Simulation summary

Compound & System & Theory & Remark & Result \\
\hline
gaseous Zr(SiMe3)(OMe)3 & name: trimethoxo(trimethylsilyl)zirconium & PBE0-D3(BJ)//ωB97X-D3(BJ) & not checked against measurements; the ion is at best metastable & anion vertical detachment energy 0.84 eV \\
gaseous CuCl(NCMe) & name: (acetonitrile)chlorocopper & B2GP-PLYP-D3(BJ)//ωB97X-D3(BJ) & not checked against measurements & anion vertical detachment energy (the anion is rearranged) 2.45 eV \\
gaseous Mo(PMe3) & name: (trimethylphosphine)molybdenum & ωB97M-V//ωB97X-D3(BJ) & not checked against measurements & anion vertical detachment energy (the anion is in loosely held pieces) 0.84 eV \\
gaseous BCl2(NiPr2) & name: dichloro(diisopropylamino)borane & B2GP-PLYP-D3(BJ)//ωB97X-D3(BJ) & not checked against measurements; the ion is at best metastable & anion vertical detachment energy 1.41 eV \\
gaseous MnCp(CO)(PF3) & name: carbonyl(cyclopentadienyl)(trifluorophosphine)manganese & r2SCAN-D4//ωB97X-D3(BJ) & not checked against measurements & anion vertical detachment energy 2.16 eV \\
gaseous TiF4(OH2) & name: aquatetrafluorotitanium & CCSD(T)//ωB97X-D3(BJ) & not checked against measurements; a large triples correction & anion vertical detachment energy (the anion is in loosely held pieces) 3.19 eV \\